Computed values

a-SiO<sub>2</sub> with a surface OH coverage of 4.1 per nm², reaction O-[C3H9Si]* + AlCl3 → O-AlCl2* + [C3H9Si]Cl at a full inhibitor layer of (dimethylamino)trimethylsilane (bound by SiMe3(NMe2) + H* → SiC3H9* + C2H7N; 2.8 per nm²), less one molecule per cell,, 1.45 nm² cell
functional: r2SCAN+rVV10
remark: one patch of a glass that a learned potential made; the slab has a lower form
transition-state Si–Cl distance (reacting atoms): 2.51 angstrom
transition-state Al–O distance (reacting atoms): 1.85 angstrom
transition-state Si–O distance (reacting atoms): 2.15 angstrom
transition-state Al–Cl distance (reacting atoms): 2.23 angstrom

a-Al<sub>2</sub>O<sub>3</sub> with a surface OH coverage of 7.2 per nm², reaction O-[C3H9Si]* + HfCl4 → O-HfCl3* + [C3H9Si]Cl at a full inhibitor layer of (dimethylamino)trimethylsilane (bound by SiMe3(NMe2) + H* → SiC3H9* + C2H7N; 2.7 per nm²), 1.11 nm² cell
functional: r2SCAN+rVV10
remark: one patch of a glass that a learned potential made; the slab has a lower form
transition-state Si–Cl distance (reacting atoms): 2.46 angstrom
transition-state Hf–O distance (reacting atoms): 2.06 angstrom
transition-state Si–O distance (reacting atoms): 1.96 angstrom
transition-state Hf–Cl distance (reacting atoms): 2.47 angstrom

Cu2O(100) with 5.6 bridging OH per nm² (a model of copper's native oxide), reaction O-[C3H9Si]* + MoCl5 → O-MoCl4* + [C3H9Si]Cl at a full inhibitor layer of (dimethylamino)trimethylsilane (bound by SiMe3(NMe2) + H* → SiC3H9* + C2H7N; 2.8 per nm²), 1.43 nm² cell
functional: r2SCAN+rVV10
remark: an unconfirmed saddle
transition-state Si–Cl distance (reacting atoms): 2.36 angstrom
transition-state Mo–O distance (reacting atoms): 2.03 angstrom
transition-state Si–O distance (reacting atoms): 2.07 angstrom
transition-state Mo–Cl distance (reacting atoms): 2.43 angstrom